At the LDA on r²SCAN+rVV10 geometries level, a vacuum-separated ZrO2 (100) slab containing 6 cation planes and constructed from the non-centrosymmetric orthorhombic structure (space group Pca2_1) (polarization along c, HCl adsorbed on both sides, 2 per side per 26 Å² surface cell) (remark: not checked against measurements; sensitive to the arrangement of H) shows an unsigned vacuum potential jump ΔV_vac between opposite faces of 0.00 eV.

According to r²SCAN+rVV10, an unsupported 6-cation-layer HfO2 (001) slab cleaved from the tetragonal P42/nmc phase (NH3 adsorbed on both surfaces at 2 per 25 Å² each, indexed to lattice parameters 3.6, 3.6 and 5.2 Å) (remark: not checked against measurements; it may have no barrier to the lower form; sensitive to the arrangement of H; only metastable) has an unsigned vacuum potential jump ΔV_vac between opposite faces of 0.01 eV and a ΔIP vs. bare film (bulk VBM reference, mean of both surfaces) of -3.68 eV.

According to r²SCAN on r²SCAN+rVV10 geometries, a slab model of the antipolar orthorhombic Pbca Hf0.5Zr0.5O2 (100) surface (free-standing, 6 cation layers) (indexing cell 10.0 × 5.2 × 5.1 Å, alternate-plane Hf/Zr order, substitution per face: 1 NH for O per 27 Å²) (remark: not checked against measurements; sensitive to the arrangement of H) has an unsigned vacuum potential jump ΔV_vac between opposite faces of 0.00 eV.